amorphous In-Zn oxide (In:Zn = 1:3), Zn atom (bonded to 4 O; 3.66 Å from the defect) at interstitial H (charge +1; as a hydroxyl; nearest metals Zn at 2.2 Å, Zn at 2.3 Å, Zn at 2.5 Å, Zn at 2.7 Å and Zn at 2.7 Å); LAK on r2SCAN geometries (remark: such values missed their lab check; a learned potential made the glass); quadrupole coupling C_Q of ⁶⁷Zn 23.4 MHz
amorphous oxide with a metal composition of In:Ga:Zn = 2:1:3, Zn atom (bonded to 4 O; 3.54 Å from the defect) at an O vacancy (charge +2; the missing O was bonded to 2 Ga and 2 Zn; nearest metals Ga at 2.1 Å, Zn at 2.2 Å, Zn at 2.4 Å, Ga at 2.4 Å and Zn at 3.2 Å); r2SCAN (remark: such values missed their lab check; a learned potential made the glass); quadrupole coupling C_Q of ⁶⁷Zn -26.4 MHz; field-gradient asymmetry η 0.77
non-crystalline In-Zn oxide of metal composition In:Zn = 1:5, Zn atom (with a share of the trapped electrons; neighbours O at 1.93 and 1.96 Å; nearest metal Zn at 2.51 Å; 1.59 Å from the defect) at an O vacancy with one H 2.7 Å away (charge -1; as H on metal; the missing O was bonded to 4 Zn; the metals nearest to the vacant site are Zn at 1.6 Å, Zn at 1.7 Å, Zn at 1.7 Å, Zn at 2.8 Å and Zn at 3.1 Å); HSE06 on r2SCAN geometries (remark: such values missed their lab check; a learned potential made the glass; metals trap two of the electrons, and in HSE06 such forms are almost never as stable as charge +1); quadrupole coupling C_Q of ⁶⁷Zn 45.8 MHz; field-gradient asymmetry η 0.16
non-crystalline In-Zn oxide of metal composition In:Zn = 1:1, Zn atom (bonded to 4 O at 1.99 to 2.01 Å), defect-free, melt-quenched sample 7; HSE06 on r2SCAN geometries (remark: such values missed their lab check; a learned potential made the glass); quadrupole coupling C_Q of ⁶⁷Zn 10.6 MHz
amorphous oxide with a metal composition of In:Ga:Zn = 10:1:1, Zn atom (bonded to 4 O at 1.94 to 2.09 Å), defect-free, melt-quenched sample 7; HSE06 on r2SCAN geometries (remark: such values missed their lab check; a learned potential made the glass); quadrupole coupling C_Q of ⁶⁷Zn -19.3 MHz
amorphous In-Ga-Zn oxide (In:Ga:Zn = 1:3:6), Zn atom (bonded to 4 O at 1.96 to 2.02 Å), defect-free, quenched sample 6; HSE06 on r2SCAN geometries (remark: such values missed their lab check; a learned potential made the glass); quadrupole coupling C_Q of ⁶⁷Zn 23.2 MHz
non-crystalline Ga-Zn oxide of metal composition Ga:Zn = 1:5, Zn atom (bonded to 4 O; 3.04 Å from the defect) at interstitial H (charge -1; as a hydroxyl; nearest metals Zn at 2.3 Å, Zn at 2.5 Å, Zn at 2.8 Å, Zn at 3.0 Å and Zn at 3.4 Å); r2SCAN (remark: such values missed their lab check; a learned potential made the glass; metals trap two of the electrons, and in HSE06 such forms are almost never as stable as charge +1; includes a lasting rearrangement of the glass); quadrupole coupling C_Q of ⁶⁷Zn 21.3 MHz; field-gradient asymmetry η 0.46
amorphous In-Ga-Zn oxide (In:Ga:Zn = 1:1:4), Zn atom (bonded to 4 O; 2.19 Å from the defect) at an O vacancy (charge +2; the missing O was bonded to 4 Zn; nearest metals Zn at 1.9 Å, Zn at 2.0 Å, Zn at 2.2 Å, Zn at 2.5 Å and Zn at 3.4 Å); HSE06 on r2SCAN geometries (remark: such values missed their lab check; a learned potential made the glass; includes a lasting rearrangement of the glass); quadrupole coupling C_Q of ⁶⁷Zn 31.4 MHz
amorphous In-Ga-Zn oxide (In:Ga:Zn = 3:2:1), Zn atom (neighbours O at 1.97, 1.99 and 2.00 Å; H at 1.71 Å; nearest metal Ga at 3.06 Å; 1.71 Å from the defect) at interstitial H (charge -1; as H on metal; nearest metals Zn at 1.7 Å, In at 1.8 Å, In at 2.6 Å, In at 3.3 Å and Ga at 3.7 Å); HSE06 on r2SCAN geometries (remark: such values missed their lab check; a learned potential made the glass; usually not the lowest form at this charge; the sign means little, as η is near 1); quadrupole coupling C_Q of ⁶⁷Zn -9.8 MHz; field-gradient asymmetry η 0.88
amorphous Ga-Zn oxide (Ga:Zn = 1:1), Zn atom (bonded to 4 O at 1.87 to 1.98 Å), defect-free, quenched sample 5; HSE06 on r2SCAN geometries (remark: such values missed their lab check; a learned potential made the glass); quadrupole coupling C_Q of ⁶⁷Zn 27.3 MHz
a-InGaZnO4 (cooling rate 3 K/ps), Zn atom (bonded to 4 O; 2.07 Å from the defect) at an O vacancy (charge +2; the missing O was bonded to 1 Ga and 2 Zn; nearest metals Zn at 2.1 Å, Ga at 2.1 Å, Zn at 2.9 Å, In at 2.9 Å and Ga at 3.1 Å); HSE06 on r2SCAN geometries (remark: such values missed their lab check; a learned potential made the glass; includes a lasting rearrangement of the glass); quadrupole coupling C_Q of ⁶⁷Zn 17.8 MHz
non-crystalline In-Zn oxide of metal composition In:Zn = 2:1, Zn atom (bonded to 5 O; 3.58 Å from the defect) at interstitial H (charge -1; as H on metal; nearest metals In at 1.9 Å, In at 1.9 Å, In at 2.5 Å, In at 3.1 Å and In at 3.4 Å); r2SCAN (remark: such values missed their lab check; a learned potential made the glass; the structure isn't a minimum in HSE06; usually not the lowest form at this charge; includes a lasting rearrangement of the glass); quadrupole coupling C_Q of ⁶⁷Zn -17.0 MHz; field-gradient asymmetry η 0.76
non-crystalline In-Zn oxide of metal composition In:Zn = 1:2, Zn atom (bonded to 5 O; 2.95 Å from the defect) at interstitial H (charge -1; as H on metal; nearest metals Zn at 1.7 Å, Zn at 1.7 Å, Zn at 2.6 Å, Zn at 2.7 Å and Zn at 2.9 Å); HSE06 on r2SCAN geometries (remark: such values missed their lab check; a learned potential made the glass; usually not the lowest form at this charge; includes a lasting rearrangement of the glass; the sign means little, as η is near 1); quadrupole coupling C_Q of ⁶⁷Zn -19.0 MHz
amorphous In-Ga-Zn oxide (In:Ga:Zn = 1:4:1), Zn atom (bonded to 4 O; 3.65 Å from the defect) at an O vacancy holding one H (charge +1; as H on metal; the missing O was bonded to 2 Ga and 1 Zn; nearest metals Ga at 1.9 Å, Ga at 1.9 Å, Zn at 2.3 Å, Zn at 3.6 Å and Zn at 3.7 Å); r2SCAN (remark: such values missed their lab check; a learned potential made the glass); quadrupole coupling C_Q of ⁶⁷Zn 41.1 MHz; field-gradient asymmetry η 0.53
amorphous In-Ga-Zn oxide (In:Ga:Zn = 1:2:1), Zn atom (bonded to 4 O at 1.94 to 2.06 Å), defect-free, quenched sample 7; HSE06 on r2SCAN geometries (remark: such values missed their lab check; a learned potential made the glass); quadrupole coupling C_Q of ⁶⁷Zn 17.9 MHz
non-crystalline Ga-Zn oxide of metal composition Ga:Zn = 2:1, Zn atom (bonded to 4 O; 3.89 Å from the defect) at an O vacancy holding one H (charge +1; as H on metal; the missing O was bonded to 2 Ga and 1 Zn; nearest metals Ga at 1.6 Å, Zn at 2.4 Å, Ga at 2.4 Å, Ga at 3.1 Å and Ga at 3.1 Å); LAK on r2SCAN geometries (remark: such values missed their lab check; a learned potential made the glass); quadrupole coupling C_Q of ⁶⁷Zn 26.4 MHz